Simulation summary

D022 NbPd3, biaxially strained by +0.8% in the (100) plane by DFT (r2SCAN) => mean density of states in a window of roughly ±0.2 eV centred on EF 0.454 states/eV per atom, average Fermi velocity 4.752 10⁵ m/s, strain energy 1.348 meV per atom, half-trace of the in-plane stress tensor (compression negative) 1.786 GPa
Sn4C3Ge in No. 160 by r2SCAN+rVV10 => formation energy per atom 0.71 eV/atom
scandium indium aluminum oxide (Sc2InAlO6) in No. 146, (0001) biaxial strain, ε∥ = +2%, ε⊥ = 0 by DFT (LDA) (remark: doubtful) => hole effective mass mh* harmonically averaged over directions 1.345 m₀
indium gallium aluminum antimonide (In2GaAlSb4) in No. 1 by PET-OMat-S (machine-learned potential) => cell volume per atom 33.2 Å3/atom
Fe in No. 229, relaxed from bcc by DFT-PBEsol => magnetization M 2.20 μB/atom; vs lab value: saturation moment per atom 2.22 μB (ground state)
Cd3Zn3C2Te2 in No. 35, biaxially strained by +1.2% in the (001) plane by DFT-PBE => maximum first-shell Te–neighbour separation r_max 2.926 Å, lattice strain Δd/d0 of the (001) planes -1.100 %
ruthenium selenide (RuSe2) in No. 58 by PET-OMat-S+D3(BJ) (machine-learned potential) => bulk modulus B0 144 GPa
ZnN2H4Se in P21 by DFT (LDA) (remark: doubtful: it includes the strain energy of another functional's geometry) => formation energy per atom -0.45 eV/atom
Ge3SSeTe in No. 44 by DFT-PBEsol => cell volume per atom 22.5 Å3/atom
lithium manganese fluoride (Li2MnF4) in No. 65 by MACE-MPA-0 (machine-learned potential) => cell volume per atom 12.2 Å3/atom
SnGeO4 in No. 13, biaxially strained by -1.2% in the (100) plane by PET-OMAD-S (machine-learned potential) => cell volume per atom 10.4 Å3/atom
Ga6P5As in No. 156 by DFT-PBE => computed electronic band gap 1.33 eV